1. ScSe$_2$, zirconium atom occupying a scandium lattice site in a sheet, substituted fraction x = 1/12: HSE06 hybrid DFT E$_{vac}$ − E$_{CBM}$ 4.71 eV
2. MgS$_2$(0 0 1) slab in Pa$\bar{3}$, 6.1-Å-thick slab: HSE06 hybrid DFT E$_{vac}$ − E$_{CBM}$ 2.75 eV
3. InAlS$_3$ in Cmc2$_1$, two-dimensional structure, 3-layer slab: HSE06+D3 E$_{vac}$ − E$_{CBM}$ 4.31 eV
4. AcHO$_2$(1 0 0) slab in P2$_1$, 12.7-Å-thick slab: GGA-PBEsol E$_{vac}$ − E$_{CBM}$ 1.34 eV
5. CdPbO3 in R-3, (0001) surface, 10.0 Å film: HSE06 hybrid DFT E$_{vac}$ − E$_{CBM}$ 5.17 eV
6. zinc-blende InP in F-43m, (110) surface, 14.5 Å film: mBEEF E$_{vac}$ − E$_{CBM}$ 4.13 eV [measured: electron affinity 4.38 eV (single crystal, (110) face, photoelectric threshold minus gap)]
7. ordered Si$_{0.5}$Sn$_{0.5}$(0 0 1) slab in P4$_3$22, film thickness: 5.9 Å, termination: H: MS-B86bl E$_{vac}$ − E$_{CBM}$ 3.13 eV
8. InAl$_2$Sb$_3$(1 0 0) slab in C2, 20.0-Å-thick slab: PBEsol+D3 E$_{vac}$ − E$_{CBM}$ 3.86 eV
9. BaPdO$_3$(10$\bar{1}$0) slab in P6$_3$mc, 19.6-Å-thick slab: HISS E$_{vac}$ − E$_{CBM}$ 1.60 eV
10. Ga$_3$AlPAs$_3$(11$\bar{2}$0) slab in P3m1, 7.9-Å-thick slab: AM05 E$_{vac}$ − E$_{CBM}$ 3.64 eV
11. SrPb2O2Cl2 in C2/m, sheet, 1 layer: TASK E$_{vac}$ − E$_{CBM}$ 1.65 eV
12. hexagonal La2O3 in P-3m1, (10-11) surface, 8.9 Å film: HSE06 hybrid DFT E$_{vac}$ − E$_{CBM}$ 0.85 eV [measured: La2O3 (P-3m1): electron affinity 1.9 eV]
13. Ga2AlB2As5 in Cm, (010) surface, 3.7 Å film: HSE06 hybrid DFT E$_{vac}$ − E$_{CBM}$ 3.80 eV
14. BaCu$_2$Se$_2$(0 0 1) slab in Pnma, 21.3-Å-thick slab: HSE06 hybrid DFT E$_{vac}$ − E$_{CBM}$ 1.80 eV
15. Sr$_2$CdTeO$_6$(0 1 0) slab in C2/m, 8.6-Å-thick slab: GGA-PBEsol E$_{vac}$ − E$_{CBM}$ 4.78 eV
16. NaLuO2 in R-3m, (10-10) surface, 3.8 Å film: HSE06 hybrid DFT E$_{vac}$ − E$_{CBM}$ 2.45 eV
17. ordered GeS$_{0.5}$Te$_{0.5}$(1 1 0) slab in P2$_1$/m, 9.9-Å-thick slab: DFT-LDA E$_{vac}$ − E$_{CBM}$ 4.50 eV
18. BaHfSe3 in Cmcm, (110) surface, 10.0 Å film: r2SCAN meta-GGA E$_{vac}$ − E$_{CBM}$ 3.63 eV
19. SrRbCl3 in Pnma, (001) surface, slab thickness = 7.6 Å: GGA-PBEsol E$_{vac}$ − E$_{CBM}$ 2.02 eV
20. YbBr$_2$(1 1 0) slab in Pnnm, 9.3-Å-thick slab: r2SCAN meta-GGA (remark: 4f levels left out) E$_{vac}$ − E$_{CBM}$ 2.66 eV
21. ZnInAsTe(11$\bar{2}$0) slab in R3m, 8.6-Å-thick slab: HSEsol+SOC E$_{vac}$ − E$_{CBM}$ 3.79 eV
22. 12H-CdI2 in P-3m1, sheet, 1 layer: HSEsol E$_{vac}$ − E$_{CBM}$ 3.65 eV
23. CsSnFBr$_2$(0 1 0) slab in P2$_1$/m, 6.6-Å-thick slab: r²SCAN+D3(BJ)+SOC (remark: doubtful: the cells may differ in a second way, such as a distortion that only some of them made, so their differences needn't come from the stated change) E$_{vac}$ − E$_{CBM}$ 2.32 eV
24. Ba$_2$OHI(1 0 0) slab in C2/m, 6.1-Å-thick slab: r²SCAN+D3(BJ)-ATM E$_{vac}$ − E$_{CBM}$ 1.65 eV